Sc3MnS6 (space group No. 146) by DFT-PBEsol → N(E) within ~0.4 eV of E_F 0.272 states/eV per atom, spin polarisation near the Fermi level 79.92 %, highest spin moment of any atom 3.487 μB
Nb4BSi (space group No. 124), substitutional vanadium impurity at the Nb site, 1 in every 16 substituted by DFT-HSE06 (remark: doubtful: the cells may differ in a second way, such as a distortion that only some of them made, so their differences needn't come from the stated change) → N(E) within ~0.4 eV of E_F 0.376 states/eV per atom
TaMo3Se8 (space group Pm) by r2SCAN-L → N(E) within ~0.4 eV of E_F 0.331 states/eV per atom
PtAu20Cu14 (space group R3) by DFT (LDA) → N(E) within ~0.4 eV of E_F 0.288 states/eV per atom
PtNi5Al6 (space group No. 123) by AM05 → N(E) within ~0.4 eV of E_F 0.415 states/eV per atom
Sc4RhPdGa2 (space group R-3m) by DFT-HSE06 → N(E) within ~0.4 eV of E_F 0.453 states/eV per atom
hexagonal GaTe (space group No. 194), substitutional Sc impurity at the Te site, 1 in every 16 substituted by rVV10 → N(E) within ~0.4 eV of E_F 0.225 states/eV per atom
Ta3WTi2C6 (space group No. 2), neutral vacant Ta site (site 2 of 2), supercell of 24 atoms by DFT (LDA) → N(E) within ~0.4 eV of E_F 0.290 states/eV per atom
Y8SiTe3Se3 (space group No. 166), neutral Te antisite on the Se site, supercell of 30 atoms by DFT-HSE06 → N(E) within ~0.4 eV of E_F 0.372 states/eV per atom
TiCoPdGa (space group No. 119), neutral vacant Ti site, supercell of 32 atoms by r2SCAN-L → N(E) within ~0.4 eV of E_F 0.528 states/eV per atom
Pt2NiCu5 (space group No. 47), neutral vacant Cu site (site 3 of 4), supercell of 32 atoms by vdW-DF-cx → N(E) within ~0.4 eV of E_F 0.959 states/eV per atom
La3PdSn3Ge2 (space group No. 157) by DFT-r2SCAN → N(E) within ~0.4 eV of E_F 0.574 states/eV per atom
NbRh (space group No. 123), substitutional Sb impurity at the Rh site, 1 in every 16 substituted by SOGGA → N(E) within ~0.4 eV of E_F 0.787 states/eV per atom
Ta5Ga2Si (space group Fmmm), neutral Ga-on-Si antisite, 32-atom cell by AM05 → N(E) within ~0.4 eV of E_F 0.448 states/eV per atom
ZrFe4Au (space group No. 216), substitutional Mn impurity at the Fe site, 1 in every 16 substituted by DFT-HSE06 → N(E) within ~0.4 eV of E_F 0.486 states/eV per atom, spin polarisation near the Fermi level -21.66 %, total magnetic moment per cell 43.27 μB, highest spin moment of any atom 3.932 μB
ZrMoSeTe3 (space group No. 156), substitutional Sb impurity at the Te site (site 3 of 3), 1 in every 12 substituted by r2SCAN+rVV10 → N(E) within ~0.4 eV of E_F 0.412 states/eV per atom
Pt2CuAl (space group P4/mmm) by r2SCAN+D3(BJ)-ATM → N(E) within ~0.4 eV of E_F 0.205 states/eV per atom
SrCa3Zn (space group Cm), neutral Ca vacancy (site 3 of 6), 30-atom cell by HSE03 → N(E) within ~0.4 eV of E_F 0.942 states/eV per atom
Y2RuNi3Si4 (space group No. 115), substitutional Ag impurity at the Ni site (4-fold site), 1 in every 12 substituted by DFT-PBEsol → N(E) within ~0.4 eV of E_F 0.403 states/eV per atom
La2AgSi2 (space group No. 127) by DFT-r2SCAN → N(E) within ~0.4 eV of E_F 0.537 states/eV per atom
La2Ni2GeSi (space group No. 187) by AM05 → N(E) within ~0.4 eV of E_F 0.931 states/eV per atom
InGa5N5Sb (space group No. 156), neutral F interstitial defect, supercell of 36 atoms by HISS → N(E) within ~0.4 eV of E_F 0.072 states/eV per atom
Co3Pt (space group No. 139) by DFT-PBEsol (remark: doubtful: it relaxed to a cell whose proportions differ from the given one's by over 8%) → N(E) within ~0.4 eV of E_F 1.153 states/eV per atom, spin polarisation near the Fermi level -57.02 %, highest spin moment of any atom 1.775 μB
SnGe11 (space group Pm), Al substituting for Ge (site 1 of 11), 1 in 44 by r2SCAN+SOC → N(E) within ~0.4 eV of E_F 0.104 states/eV per atom